crystal & symmetry & system & functional & vacuum work function [eV] & observed \\
\hline
cubic antiperovskite MgNi3C & - & (100) face, terminated by Ni2C over MgNi & r2SCAN meta-GGA & 5.31 & - \\
Sr2Zn4InGe3 & P-4m2 & (001) surface, ending in Zn over InGe & r2SCAN meta-GGA & 3.59 & - \\
orthorhombic ScNbIr2Sb2 & Pmn2_1 & (001) face, terminated by half a layer of Ir over ScSb & r2SCAN meta-GGA & 3.84 & - \\
CsCl-type NiSi & - & (110) face, terminated by NiSi over NiSi & r2SCAN meta-GGA & 4.74 & NiSi (Pnma): work function = 4.84 eV \\